We ran r2SCAN meta-GGA on Zn₂WO₅ (Pc) and found that its density is 6.82 g/cm³, its energy above competing phases is 61 meV/atom and its cohesive energy is 5.09 eV/atom.
When Bi₂IrSe₅ (C2/m) is calculated with r2SCAN+rVV10, the volume is 25.6 Å³ per atom.
We ran HSE06 hybrid DFT on ordered MnIn₀.₅Ga₀.₅AlTe₃Se (Pm) and found that its calculated band gap is 1.11 eV.
We ran r2SCAN+rVV10 on a (101̄7) slab of ordered CaTe₀.₂S₀.₈ (R3̄m) and found that its surface energy is 0.68 J/m².
We ran r2SCAN meta-GGA on Sc₂InN₂ (Immm) and found that its density is 4.67 g/cm³, its energy above competing phases is 356 meV/atom, its cohesive energy is 5.39 eV/atom and its states at Fermi level is 0.18 per eV per atom.
We ran r2SCAN+U on LiCuMgCrO₄ (Cm) and found that its volume is 9.1 Å³ per atom.
When Li₂B₃O₄N (Cmc2₁) is calculated with r2SCAN meta-GGA, the density is 2.99 g/cm³, the energy above competing phases is 87 meV/atom and the cohesive energy is 6.03 eV/atom.
When FeCo2Al3 (P4/mmm) is calculated with r2SCAN meta-GGA, the bulk modulus is 160 GPa.
We ran r2SCAN+rVV10 on Co3AsP (P21/m) and found that its net magnetic moment is 0.03 μB per atom.
We ran spin-polarised G0W0 from HSE06 (with r2SCAN+U's spin-orbit coupling added) on Li₄NbO₅ (P1̄) (start: HSE06) and found that its splitting of the conduction edge between the spins by G0W0 from HSE06 with spin-orbit coupling is 3.80 eV and its margin from the conduction edge up to the lowest empty d level by G0W0 from HSE06 with spin-orbit coupling is 3.75 eV.
We ran r2SCAN meta-GGA on Ti₂Fe₃IrSi₂ (I4̄2d) and found that its volume is 12.1 Å³ per atom.
We ran r2SCAN+U on CaYNiF7 (P21) and found that its density is 4.21 g/cm³ and its energy above competing phases is 36 meV/atom.